DFT results

1. otherwise H-passivated Si(001) 2×1 strained +3.0% in plane, reaction Cl* + H* → HCl(g) (recombinative desorption) at neighbouring atoms of two dimers in one row (Si-Cl and Si-H), 2.51 nm² simulation cell: RPBE//r2SCAN+rVV10 (remark: not checked against measurements) ΔE_rxn (separated products) 2.72 eV, reaction energy to the adsorbed products, before desorption 2.82 eV, product desorption energy -0.11 eV
2. surface step TiF2* + H* ⟶ TiF* + HF* on Al3Ti(110) terminated by Al: optB88-vdW//rev-vdW-DF2 (remark: this method puts whole depositions too far uphill) ΔE_rxn (species adsorbed separately) 2.19 eV
3. rupture of the Si–Ge bond of Si(GeH3)(OH)2-GeH3 (a molecular model of SiGe) in water on attack by HO2⁻ (whose O–O linkage stays intact), associative pathway, 3 additional explicit waters, etchant concentration 1 mol/L: ωB97M-V/SMD//B3LYP-D4 (remark: this method missed its lab check; ωB97M-V's barriers for Ge and SiGe are far above those from measured etch rates) activation free energy at 25 °C (largest rise from the reactants or any earlier minimum) 35.7 kJ mol⁻¹, log10 of the per-bond transition state theory rate in s⁻¹ at 25 °C in 1 M etchant 6.5, log_10 of the second-order transition-state theory rate constant per bond in M⁻¹ s⁻¹ (25 °C, dilute limit) 9.4
4. bare molybdenum(110), MoO2Cl2 adsorbed on a full inhibitor layer of benzotriazole (bound by benzotriazole → C6H5N3*; 2.0 per nm²), less one molecule per cell,, in-plane cell area 1.54 nm², pressure of the gas 10 Pa: transition-state theory on r2SCAN+rVV10 (remark: not checked against measurements; with estimated vibrations) lg θ_eq for molecular adsorption at 400 °C, with no reactions considered 0.0
5. diffusion of the Al vacancy along the coincidence interface of RuAl(110) with Ti(0001), 10:18 coincidence cell, rotation angle 5.3°, Ti strained by -2.2% and -4.2%: RPBE (remark: the same calculation in r2SCAN missed its lab check; an idealized interface; metastable, as the host can rebuild around the defect; not relaxed in its magnetic state) minimum migration barrier over directions, relative to the bulk value -0.06 eV, migration barrier in the easiest direction minus the bulk's, plus the segregation energy -0.85 eV
6. the reaction BNB* → BN* + B* on Ir(111): harmonic transition-state theory on r2SCAN+rVV10//rev-vdW-DF2 (remark: the same calculation in rev-vdW-DF2 missed its lab check on barriers) log10(k_f/s⁻¹) at 200 °C -4.2, log10(k_f/s⁻¹) at 300 °C -1.2, log10(k_f/s⁻¹) at 400 °C 1.0, log10 of the backward rate constant in site⁻¹ s⁻¹ at 300 °C and unit coverages 5.9
7. bare GaN(10-10), etch step COF2(g) → COF (on 1 Ga and 1 N) + F (on 1 Ga) (COF2 breaking its C-F bond), 0.99 nm² cell: HSE06-D3(BJ)//r2SCAN+rVV10 (remark: not checked against measurements; a barrierless path may exist; the path starts from an adduct; the saddle covers only a later part of the step) activation energy from the adsorbed state 0.53 eV, E_TS (relative to separated reactants) -1.61 eV
8. Br2 precursor or reactant on an unpassivated α-Al2O3(0001) surface, undissociated, 0.73 molecules/nm²: r2SCAN+rVV10 (remark: not checked against measurements) E_ads (negative for stable adsorption) -0.77 eV
9. beta-Si3N4 (P63/m), Mg on Si's site next to a vacancy of N, charge +1, on the N site with 3 Si at 1.73 Å, atom: Mg with 3 N at 1.90 to 1.91 Å, part of the defect: HSE06 ΔSCF on r2SCAN geometries (remark: such values missed their lab check, which had only other elements; the frozen core may make Mg's shifts 10 to 20% too large) Mg 2p core-level shift with respect to Mg_Si in the -2 charge state 2.80 eV
10. clean (0001) surface of Ti, reaction MoO2Cl2 → MoO2Cl* + Cl* (dissociative adsorption), 1.19 nm² simulation cell: rev-vdW-DF2//r2SCAN+rVV10 (remark: r2SCAN+rVV10 missed its lab check on barriers; a higher saddle may lie on the way; a lower path may exist; its electronic state is in doubt; other bonds change too; r2SCAN+rVV10's magnetism here may be an artefact; the saddle covers only a later part of the step) activation energy from the start of the reaction path 0.07 eV, TS energy vs. separated reactants -9.25 eV, E_a,rev 0.23 eV
11. surface reaction Mo(NH2)Br3(ads) → Mo(NH2)Br2(ads) + Br(ads) on the Mo/N-terminated (001) plane of β-Mo2N: r2SCAN+rVV10//rev-vdW-DF2 (remark: this method puts whole depositions too far uphill; may include the slab's own magnetism) ΔE_rxn (species adsorbed separately) 0.24 eV
12. the gas-phase reaction AuCl(PEt3) → AuCl + PEt3: a collision-limit estimate on ωB97M-V//PBE0-D3(BJ) (remark: not checked against measurements) log10 of the upper limit to the high-pressure-limit rate constant (s⁻¹) at 200 °C -13.8, log10 of the upper limit to the high-pressure-limit rate constant (s⁻¹) at 300 °C -8.1, log10 of the upper limit to the high-pressure-limit rate constant (s⁻¹) at 400 °C -4.2